DFT results

PBEsol on HSE06 geometries run on monoclinic HfO2 (P21/c), Si on Hf's site next to Ti on Hf's site, charge -1, spin 1/2, about C1 symmetry, nucleus: Si with 4 O at 1.65 to 1.73 Å and 1 Ti at 2.83 Å, part of the defect, 2.83 Å from the atom with the most spin finished: Voronoi atomic spin population ρ = 0.003 electrons